BiCrF6 [R-3]
functional: LDA+U
net spin moment: 0.4 Bohr magnetons per atom

Ca2FeO3Cl [P4/nmm], +1% biaxial strain in the (001) plane
functional: DFT-PBEsol
net spin moment: 0.6 Bohr magnetons per atom